Calculated properties

In$_2$GaAlSiTe$_4$ (P1, No. 1) by r2SCAN+rVV10 → lattice thermal conductivity along the b axis at 300 K (BTE, r2SCAN) 4.08 W/mK, lattice thermal conductivity κ$_L$ in the c direction at 300 K from the phonon BTE with the r2SCAN functional 4.35 W/mK, phonon MFP at 50% of cumulative κ$_L$ at 300 K from the Boltzmann transport equation with r2SCAN 114.7 nm, isotopically pure average lattice thermal conductivity at 300 K (r2SCAN, BTE) 4.34 W/mK, max. principal κ$_L$ (300 K, BTE, r2SCAN) 4.60 W/mK